Task: estimate the r2SCAN on HSE06 geometries result for F on C's site next to vanadium (V, which isn't a vacancy) on Si's site in 4H-SiC [P63mc] (4H polytype, charge 0, spin 1, on the hexagonal site of Si and the quasi-cubic site of C, about Cs symmetry, nucleus: C with 3 Si at 1.85 to 1.86 Å and 1 V at 1.99 Å, 1.99 Å from the atom with the most spin).
Answer: net spin on the atom (in its Voronoi cell) -0.019 electrons

Q: What does r2SCAN on HSE06 geometries give for the Sc-Ti pair (Sc<sub>Zr</sub>–Ti<sub>Zr</sub>) in baddeleyite (ZrO<sub>2</sub>) (charge 0, spin 1/2, about C1 symmetry, nucleus: Sc with 7 O at 2.12 to 2.34 Å, part of the defect, 2.19 Å from the atom with the most spin) (remark: a lower, rearranged state exists)?
A: The net spin on the atom (in its Voronoi cell) is -0.010 electrons.

Task: estimate the PBEsol on HSE06 geometries result for Ta substituting for Hf (Ta<sub>Hf</sub>) in ordered Hf<sub>0.5</sub>Zr<sub>0.5</sub>O<sub>2</sub> [Pc] (polar orthorhombic phase, Hf and Zr in alternate (001) planes, charge 0, spin 1/2, about C1 symmetry, nucleus: Hf with 7 O at 2.03 to 2.27 Å, 3.77 Å from the atom with the most spin).
Answer: net spin on the atom (in its Voronoi cell) 0.008 electrons

Task: estimate the HSE06 result for the Mg-Li pair (Mg<sub>Hf</sub>–Li<sub>i</sub>) in monoclinic HfO<sub>2</sub> (charge 0, spin 1/2, about C1 symmetry, nucleus: Hf with 7 O at 2.03 to 2.23 Å, 2.18 Å from the atom with the most spin) (remark: this charge is never the stable one).
Answer: net spin on the atom (in its Voronoi cell) -0.011 electrons, net p spin on the atom (in its PAW sphere) -0.001 electrons and net d spin on the atom (in its PAW sphere) -0.012 electrons

Task: estimate the r2SCAN on HSE06 geometries result for Se on Si's site next to Zn on Si's site in diamond cubic Si [Fd-3m] (charge +1, spin 1/2, about Cs symmetry, nucleus: Si with 4 Si at 2.35 to 2.37 Å, 2.35 Å from the atom with the most spin, mean of 2 alike) (remark: probably depends on the cell's size).
Answer: net spin on the atom (in its Voronoi cell) 0.031 electrons

Q: What does HSE06 give for vanadium substituting for La in hexagonal La<sub>2</sub>O<sub>3</sub> (charge 0, spin 1, about C3v symmetry, nucleus: La with 7 O at 2.34 to 2.73 Å, 3.39 Å from the atom with the most spin, mean of 3 alike)?
A: The net spin on the atom (in its Voronoi cell) is 0.002 electrons and the net f spin on the atom (in its PAW sphere) is 0.001 electrons.